Simulation summary

HSE run on TlHoO₂ (space group R3̄m) (remark: 4f levels left out) finished: computed least direct gap = 2.31 eV, computed band gap with spin-orbit coupling = 2.09 eV
r²SCAN run on Ba₇MgIr₈F₄₈ (space group P1) finished: shear modulus = 22 GPa, Young's modulus = 55 GPa
r2SCAN+rVV10 run on NbS₃-HP finished: exfoliation energy = 23.8 meV/Å²
r2SCAN+rVV10 run on LiInHfZrS₆ (space group C2/c) finished: bulk modulus = 53 GPa
SCAN run on KNaLa₂V₂O₈ (space group P4mm), helium in an interstitial position finished: change of the cell's net moment with one He atom added = 0.00 μB
r²SCAN run on CoCr₃N₄ (space group P4/mmm) finished: computed band gap = 0.00 eV
r²SCAN run on Na₃Ba₄O₂ (space group P4₂/mnm) (remark: the magnetic order is undecided) finished: magnetic moment = 0.04 μB/atom
GGA-PBEsol run on TaPt (001) surface (space group Pmma) finished: work function = 5.19 eV
r2SCAN+rVV10 run on MoB₆O₁₂ (space group R3̄) finished: formation energy = -2.38 eV/atom
r2SCAN+rVV10 run on double perovskite Pb₂MgTeO₆ (space group R3̄) finished: magnetic moment = 0.00 μB/atom
r²SCAN run on Ba₆Ga₁₀Al₂O₂₃(O₂) (space group P1) finished: formation energy = -2.51 eV/atom
r²SCAN run on Sc3ThZrCN4 (space group P21/m) finished: volume = 13.2 Å³/atom
RPBE run on Zr₂CO (0001) surface (space group P6₃/mmc) finished: adsorption energy of H by RPBE = -0.99 eV
r²SCAN run on Fe₂Co₃Ga (101̄2) surface (space group P3̄m1) finished: work function = 4.79 eV
r²SCAN run on Sc6Al4B9 (space group P3m1), neutral Al vacancy finished: change of the net moment by a vacancy = 0.00 μB
r2SCAN+rVV10 run on Rb₂TeCl₄ (112) surface (space group I4/mmm) finished: surface energy = 0.19 J/m2
GGA-PBEsol run on GeO₂ (space group I4/m) finished: bulk modulus = 135 GPa [expt.: GeO2 (rutile, P42/mnm): bulk modulus = 258 GPa (K' assumed 7)]
GGA-PBEsol run on Sc₃CO₂ (space group C2/c) finished: formation energy = -2.44 eV/atom
r2SCAN+rVV10 run on Bi3SbS6 (space group P21/m) finished: bulk modulus = 42 GPa
r²SCAN run on orthorhombic GdNiO₃ (100) surface finished: surface energy = 1.53 J/m2
r2SCAN+rVV10 run on Ba2MgSe3 (space group Pnma) finished: volume = 30.6 Å³/atom
HSE run on Mg₁₄GeTe₁₆ (space group Cmm2) finished: computed band gap = 1.52 eV
r²SCAN run on TiTa(PO₄)₃ (space group R3̄) finished: density = 3.61 g/cm³, energy above competing phases = -16 meV/atom, cohesive energy = 6.10 eV/atom
r²SCAN run on Zn₁₃VO₁₄ (space group P3) finished: bulk modulus = 145 GPa
r2SCAN+rVV10 run on Na17CaMg18RhBi17 (space group Pmm2) (remark: the magnetic order is undecided) finished: largest atomic moment = 0.12 μB, magnetisation = 0.01 T
r²SCAN run on Ba₂CdS₂F₂ (110) surface (space group P4₂/nmc) finished: surface energy = 0.55 J/m2
r²SCAN run on ThHfO₄ (space group I4₁/a) finished: formation energy = -3.92 eV/atom
r2SCAN+rVV10 run on Ag2HgSiSe4 (space group Pmn21) finished: formation energy = -0.30 eV/atom
r2SCAN+rVV10 run on CdSe (space group P3₁21) finished: magnetic moment = 0.00 μB/atom
r2SCAN+rVV10 run on RbKBeSiSe₄ (space group F222) finished: bulk modulus = 20 GPa
r2SCAN+rVV10 run on In₃Al₇Sb₁₀ (051) surface (space group C222) finished: ionization potential = 5.01 eV
r²SCAN run on Mn₃CuAl₃Si (space group Amm2) finished: magnetic moment = 0.00 μB/atom